Calculations on hexagonal Zr4CdAlC2 (P-6m2) ((0001) biaxial strain, ε = -0.75%) with PBE yield a density of states within about 0.2 eV of the Fermi level of 0.581 states/eV per atom, an energy relative to the unstrained cell of 2.089 meV/atom and a mean in-plane stress, positive in tension of -2.155 GPa.

Calculations on tetragonal Ba2TiVO6 (P4/mmm) ([001] axis strained uniaxially by +3%) with r2SCAN yield a density of states within about 0.2 eV of the Fermi level of 0.157 states/eV per atom, a spin polarisation near the Fermi level of 99.95 %, a largest spin moment on one atom of 1.053 μB, an energy relative to the unstrained cell of 6.727 meV/atom and a uniaxial stress, positive in tension of 5.780 GPa.

With PBEsol, we obtain for orthorhombic ZrVSi2 (Pmc2_1) a density of states within about 0.2 eV of the Fermi level of 0.668 states/eV per atom.

With PBEsol, we obtain for Ti3Nb2CN4 (R3m) a density of states within about 0.2 eV of the Fermi level of 0.364 states/eV per atom.